Simulation summary

Compound & Case & Functional & Fe-C bond distance [Å] \\
\hline
gaseous bis(cyclopentadienyl)iron (FeCp2) & Fe atom (bonded to 10 C), isolated molecule & r2SCAN+rVV10 & 2.03 \\